According to r2SCAN, Y2ZrN3 (P-3m1) has a mean atomic volume of 14 Å³ per atom.

At the r2SCAN+rVV10 level, the (111) surface of Sc3VO6 (Ia-3) shows a semilocal ionisation potential IP = E_vac − EV of 4.43 eV and a depth of the conduction band minimum below the vacuum level in semilocal DFT of 3.46 eV.

According to HSE06, PdCr7N16 (P-6m2) has a calculated band gap of 0.0 eV.

According to r2SCAN+rVV10, a RhCd12As23(103) slab (P1) (remark: may be polar) has a surface energy γ of 0.7 J m⁻².

At the HSE06 level, SrGeSe2 (P21/c) shows a mean atomic volume of 29 Å³ per atom.

According to r2SCAN, a WNiP2(10-14) slab (P63/mmc) (remark: on (10−14), next to W) has a final-state energy for H2S dissociation onto adjacent sites (r2SCAN) of -2.81 eV.

According to HSE06, ordered Mg0.5Cd0.5Te0.75Se0.25 (Cm) has a calculated band gap of 2.1 eV.

At the r2SCAN level, MnNi3Ga (Cmmm) shows a theoretical density of 8.64 g/cm³, an energy relative to competing phases of 22 meV per atom, an atomization energy per atom of 4.31 eV/atom and an electronic DOS g(EF) of 0.39 per eV per atom.

According to r2SCAN, Pd4Cu3Ga2 (I4/mmm) has a theoretical density of 10.34 g/cm³, an energy relative to competing phases of 56 meV per atom, an atomization energy per atom of 4.14 eV/atom and an electronic DOS g(EF) of 0.29 per eV per atom.

According to RPBE, the (10-10) surface of γ-MoC (P-6m2) has a DFT (RPBE) adsorption energy for C* of 0.47 eV.

At the r2SCAN level, MgSnP2 (I-42d) shows a mean atomic volume of 25 Å³ per atom.

According to G0W0 with the Bethe-Salpeter equation (from r2SCAN), monoclinic zinc molybdenum oxide has a calculated optical energy gap from BSE on top of G0W0 of 3.46 eV, a lowest direct excitonic transition energy from G₀W₀ and the Bethe–Salpeter equation of 3.49 eV and a calculated exciton binding energy Eb accounted for in the optical band gap of 0.42 eV. As measured, it has a band gap of 3.22 eV (wolframite).

At the r2SCAN level, Sc2OsCd (Fm-3m) shows a mean atomic volume of 19 Å³ per atom.

At the RPBE level, a CuGa2Te4(001) slab (I-4) (remark: relaxed again to a volume 10% larger than its try's) shows a DFT (RPBE) adsorption energy for H* of 0.36 eV, a RPBE adsorption energy of OH of 0.13 eV and a RPBE ΔΔE_ads (H − OH) of 0.23 eV.

At the r2SCAN level, ZrFeGe2 (Pbam) shows a formation energy of -0.5 eV/atom.

At the RPBE level, an ordered ZnSe0.875S0.125(110) slab (F-43m) shows a DFT (RPBE) adsorption energy for H* of 1.70 eV.

According to r2SCAN+rVV10, Sc3SeS2 (Immm) has a mean atomic volume of 18 Å³ per atom.

At the r2SCAN level, HfPtZn (Pnma) shows a bulk modulus B of 153 GPa.

At the r2SCAN level, SrYCl5 (C2/c) shows a mean atomic volume of 24 Å³ per atom.

According to r2SCAN, a CaZn15Be16Te32(100) slab (I-4m2) (remark: perhaps lowered by a distortion) has a surface energy γ of 0.5 J m⁻².

At the r2SCAN+U+rVV10 level, CuFeO3 (R-3) shows a rigidity modulus of 92 GPa and a Young's modulus of 242 GPa.

At the r2SCAN level, a Nd2CuO4-type La2PdO4(103) slab shows an adsorption energy of intact H2 (r²SCAN) of -0.53 eV.

At the r2SCAN level, alpha-magnesium dihydride shows a theoretical density of 1.45 g/cm³ and an atomization energy per atom of 2.39 eV/atom. In experiments on it, the density is 1.45 g/cm³ and the cohesive energy is 658.3 kJ/mol (enthalpy of atomisation at 298 K).

At the r2SCAN level, Na3InO3 (P-1) shows a mean atomic volume of 15 Å³ per atom.

According to r2SCAN, the (201) surface of Hf2Ti3C4 (C2/m) has a surface energy γ of 2.3 J m⁻².

At the r2SCAN+rVV10 level, Ca6N2Te3 (R-3c) shows a mean atomic volume of 25 Å³ per atom.

According to r2SCAN, a Cu16Zn7BeGe8S32(111) slab (P-42m) (remark: may be polar) has a surface energy γ of 0.6 J m⁻².

At the PBEsol level, Zr5Pb3 (P63/mcm) shows a theoretical density of 9.76 g/cm³, an energy relative to competing phases of -7 meV per atom and an electronic DOS g(EF) of 0.59 per eV per atom.

According to PBEsol, a CePt2Be2N(110) slab (I4/mmm) has a surface energy γ of 1.7 J m⁻².

According to r2SCAN+rVV10, alpha-titanium aluminium carbide 312 has a mean atomic volume of 13 Å³ per atom.

According to r2SCAN, Mg17GaAl11H (P1) (no spin) has a theoretical density of 2.26 g/cm³, an atomization energy per atom of 2.48 eV/atom and an electronic DOS g(EF) of 0.297 per eV per atom.

According to r2SCAN, VNi4Pt4 (I4/mmm) has a maximum magnetic moment on an individual atom of 0.63 Bohr magnetons, a μ0M of 0.25 T and an abs(P(EF)) of 54 %.